We ran r2SCAN+U+rVV10 on NiVBr6 (space group P-31m) and found that its effective mass of electrons is 2.90 m_e.
When Mn4ZnC2As (space group P-6m2) is calculated with r2SCAN, the 3d-projected electron count per Mn site in the occupied bands is 5.7, the centroid of the occupied Mn 3d PDOS (EF = 0) is -2.82 eV, the 3d-projected electron count per Zn site in the occupied bands is 10, the centroid of the occupied Zn 3d PDOS (EF = 0) is -7.22 eV, the 2p-projected electron count per C site in the occupied bands is 3.5 and the centroid of the occupied C 2p PDOS (EF = 0) is -5.03 eV.
When MgCdO2 (space group I-42d) is calculated with HSE06, the calculated VBM–CBM gap is 2.65 eV.
When trigonal intermetallic Ti₆NbMo₂ (space group P-3m1, trigonal) is calculated with r2SCAN, the absolute value of the nuclear quadrupole coupling constant of molybdenum is 9.95 MHz and the position of the highest-frequency peak in the molybdenum NQR spectrum is 2.99 MHz.